## MoS₆V₂ [No. 12]
DFT (r2SCAN) results
density of states within about 0.2 eV of the Fermi level: 0.365 states/eV per atom

## Rh₂Ru(112̄0) surface [No. 164], 5.3 Å film
MS-PBEl results
remark: doubtful
density of states within about 0.2 eV of the Fermi level: 1.662 states/eV per atom

## MoNb, (110)-oriented film, about 9 Å thick
DFT (r2SCAN) results
density of states within about 0.2 eV of the Fermi level: 0.858 states/eV per atom

## BaFeN₃(010) surface [No. 12], 8.9 Å film
DFT (PBEsol) results
density of states within about 0.2 eV of the Fermi level: 0.275 states/eV per atom
spin polarisation near the Fermi level: -42.79 %
largest spin moment on one atom: 0.427 μB

## Al₅NbNi₂ [No. 139]
DFT (r2SCAN) results
density of states within about 0.2 eV of the Fermi level: 0.264 states/eV per atom

## CoMn₅(100) surface [No. 65], 7.0 Å film
DFT (PBEsol) results
remark: doubtful
density of states within about 0.2 eV of the Fermi level: 1.377 states/eV per atom
spin polarisation near the Fermi level: -11.68 %
largest spin moment on one atom: 3.113 μB

## SrPdZnGe2 [I-4m2], (100) surface, 4.3 Å film
DFT (LDA) results
density of states within about 0.2 eV of the Fermi level: 0.544 states/eV per atom

## Au₄Nb(100) surface [No. 87], 9.6 Å film
WC results
density of states within about 0.2 eV of the Fermi level: 0.771 states/eV per atom